bare c(4×4)β-reconstructed GaAs(001) surface, neutral Si atom on As's site, 1.28 nm² supercell / HSE06-D3(BJ)//r2SCAN+rVV10 (remark: r2SCAN+rVV10 missed its lab check; its electronic state is in doubt) / 8th-to-top-layer segregation energy (negative if favourable): -1.24 eV / segregation energy from the eighth atomic layer to the second atomic layer (a fourfold site next to two anions) (negative if favourable): -0.92 eV / segregation energy from the eighth atomic layer to the second atomic layer (a threefold site next to one anion) (negative if favourable): -0.66 eV / energy of segregation from the 8th to the 4th atomic layer (negative when favoured): -0.19 eV / segregation energy from layer 8 to layer 6, negative if favorable: 0.01 eV